First-principles data

With MGGAC, we obtain for ordered In0.5Ga0.5S0.5Se0.5 [R3m] a reciprocal of the direction-averaged inverse hole effective mass of 0.443 mₑ. Calculations on In3Ga3S3Te2Se [P31m] with r2SCAN+D3(BJ) (remark: doubtful) yield a reciprocal of the direction-averaged inverse hole effective mass of 1.039 mₑ. With r2SCAN, we obtain for Mg4SiGeO8 [P3m1] a reciprocal of the direction-averaged inverse hole effective mass of 3.844 mₑ, a highest Gamma-point phonon wavenumber of the calculated cell of 955.7 cm⁻¹ and an excess enthalpy over a mechanical mixture of P-3m1 Mg2SiO4 and P-3m1 Mg2GeO4 of 1.313 meV per atom. With PBEsol, we obtain for CdSnO3 [P2_1/m] (remark: doubtful) a reciprocal of the direction-averaged inverse hole effective mass of 0.713 mₑ. Calculations on SiC3O8 [C2] with r2SCAN yield a reciprocal of the direction-averaged inverse hole effective mass of 1.784 mₑ, a GH of 97.02 GPa, a VRH Young's modulus of 218.4 GPa, a highest Gamma-point phonon wavenumber of the calculated cell of 1250 cm⁻¹, an excess enthalpy over a mechanical mixture of P41212 SiO2 and P41212 CO2 of 33.09 meV per atom and a Poisson's ratio (Voigt–Reuss–Hill average) of 0.126. With PBEsol+D3, we obtain for AlGa3Se4F4 [P3m1] a reciprocal of the direction-averaged inverse hole effective mass of 0.493 mₑ. Calculations on Y3Tl3S3TeSe2 [Cm] with HSE06 yield a reciprocal of the direction-averaged inverse hole effective mass of 0.329 mₑ. Calculations on ordered Ba0.5Ca0.5Ge2O5 [P1] with PBEsol (remark: doubtful) yield a reciprocal of the direction-averaged inverse hole effective mass of 3.086 mₑ. Calculations on BaSr2La3N3O3 [Cm] with SOGGA11 (remark: doubtful) yield a reciprocal of the direction-averaged inverse hole effective mass of 1.214 mₑ. Calculations on MgCd3Zn2Se6 [P3m1] with TM yield a reciprocal of the direction-averaged inverse hole effective mass of 0.355 mₑ. Calculations on Li2HOCl [P4mm] with HSE06+D3(BJ) (remark: doubtful) yield a reciprocal of the direction-averaged inverse hole effective mass of 1.282 mₑ. Calculations on Na2GeBr2Cl2 [Cmmm] with PBEsol yield a reciprocal of the direction-averaged inverse hole effective mass of 1.136 mₑ, a GH of 9.50 GPa, a VRH Young's modulus of 23.99 GPa, a highest Gamma-point phonon wavenumber of the calculated cell of 211.1 cm⁻¹, a Poisson's ratio (Voigt–Reuss–Hill average) of 0.263 and a polycrystalline longitudinal sound velocity of 3.074 km s⁻¹. Calculations on Mg2AgInTe4 [I-42m] with r2SCAN+D4 yield a reciprocal of the direction-averaged inverse hole effective mass of 0.334 mₑ. With revTPSS, we obtain for ordered AlP0.8As0.2 [I-4m2] a reciprocal of the direction-averaged inverse hole effective mass of 0.369 mₑ. Calculations on ordered Mg0.2Zn0.8O [I-4] with mTASK yield a reciprocal of the direction-averaged inverse hole effective mass of 0.870 mₑ. Calculations on Cs2KIrBr6 [Fm-3m] with rev-vdW-DF2 yield a reciprocal of the direction-averaged inverse hole effective mass of 2.625 mₑ, a GH of 10.16 GPa, a VRH Young's modulus of 25.92 GPa, a C11 of 45.27 GPa, a C12 of 6.25 GPa and a C44 of 6.35 GPa. Calculations on YAg2GaS4 [I-4] with PBEsol (remark: doubtful) yield a reciprocal of the direction-averaged inverse hole effective mass of 1.810 mₑ. With LDA, we obtain for ordered AuInSe1.5S0.5 [Pm] a reciprocal of the direction-averaged inverse hole effective mass of 0.580 mₑ. With LDA, we obtain for AgHBrI [Pm] (remark: doubtful) a reciprocal of the direction-averaged inverse hole effective mass of 0.501 mₑ. Calculations on MgMnCu4Si2S8 [Pm] with r2SCAN yield a reciprocal of the direction-averaged inverse hole effective mass of 0.792 mₑ, a highest Gamma-point phonon wavenumber of the calculated cell of 514.3 cm⁻¹, a maximum local spin moment of 4.325 Bohr magnetons and an excess enthalpy over a mechanical mixture of Pmn21 MgCu2SiS4 and Pmn21 MnCu2SiS4 of 0.076 meV per atom. Calculations on ordered KTa0.75Nb0.25O3 [Im-3m] with r2SCAN+D3(BJ) (remark: doubtful) yield a reciprocal of the direction-averaged inverse hole effective mass of 1.467 mₑ. With LDA (VWN), we obtain for Ga2AlP2As [I-4m2] a reciprocal of the direction-averaged inverse hole effective mass of 0.205 mₑ. Calculations on CsKCdS2 [P3m1] with HLE17 (remark: doubtful) yield a reciprocal of the direction-averaged inverse hole effective mass of 3.169 mₑ. With LDA, we obtain for GaAl2N3 [I-4m2] a reciprocal of the direction-averaged inverse hole effective mass of 0.621 mₑ.